monoclinic MgNi2(PO4)2 (C2/c) by hybrid DFT (HSE06) → computed direct gap E_g^dir 4.78 eV
triclinic NaC4N3 (P-1) by hybrid DFT (HSE06) → computed direct gap E_g^dir 4.94 eV, computed band gap with SOC 4.91 eV
trigonal Ba3SrP2N6 (P-3m1) by hybrid DFT (HSE06) → computed direct gap E_g^dir 1.66 eV, computed band gap with SOC 1.67 eV
monoclinic Pb(SCN)2 (C2/c) by hybrid DFT (HSE06) → computed direct gap E_g^dir 3.53 eV, computed band gap with SOC 2.96 eV, computed SOC-corrected minimum direct gap 3.06 eV
tetragonal RbOsF8 (P4/nmm) by hybrid DFT (HSE06) → computed direct gap E_g^dir 2.89 eV
monoclinic C12H21NO (P21) by hybrid DFT (HSE06) → computed direct gap E_g^dir 5.51 eV, computed band gap with SOC 5.32 eV
tetragonal Ti2VNiIr2Al2 (P-4m2) by DFT (r2SCAN) → computed direct gap E_g^dir 0.31 eV, computed band gap with SOC 0.08 eV
Na2CrH5 (Pnma) by hybrid DFT (HSE06) → computed direct gap E_g^dir 4.80 eV
GaSnF5 (Immm) by hybrid DFT (HSE06) → computed direct gap E_g^dir 5.36 eV, computed band gap with SOC 4.29 eV, computed SOC-corrected minimum direct gap 5.33 eV
monoclinic NpPS (Cm) by hybrid DFT (HSE06) → computed direct gap E_g^dir 0.49 eV
orthorhombic Ag3SbF8 (C222) by hybrid DFT (HSE06) → computed direct gap E_g^dir 2.96 eV, computed band gap with SOC 2.90 eV, computed SOC-corrected minimum direct gap 2.91 eV
rhombohedral Li3Mg5PbSb3 (R3m) by hybrid DFT (HSE06) → computed direct gap E_g^dir 1.33 eV, computed band gap with SOC 0.23 eV, computed SOC-corrected minimum direct gap 0.87 eV
orthorhombic Cs2MnSe2 (Ibam) by r2SCAN+rVV10 → computed direct gap E_g^dir 2.74 eV
trigonal NaLiOsBr6 (P-31c) by hybrid DFT (HSE06) → computed direct gap E_g^dir 1.33 eV
Sr2VMoO6 (Cmmm) by hybrid DFT (HSE06) → computed direct gap E_g^dir 1.02 eV
monoclinic C8H8BrNOTe (C2/c) by r2SCAN+rVV10 → computed direct gap E_g^dir 1.48 eV, computed band gap with SOC 1.44 eV